molybdenum sesquisulfide/β-Ga₂O₃(001) stack / r2SCAN / energy per unit interface area: 1.40 J/m2